Calculated properties

paramontroseite VO2 (space group Pnma) by DFT (PBEsol) -> net moment 0.33 μB/atom
CuNi (space group P-3m1), superlattice with 2/2 periodicity by r2SCAN meta-GGA -> net moment 0.28 μB/atom
A-type neodymium oxide by HSE06 hybrid DFT -> net moment 1.20 μB/atom
Eu2Li2Te2HF (space group P-4m2), superlattice with 1/1 periodicity by HSE06 hybrid DFT -> net moment 1.75 μB/atom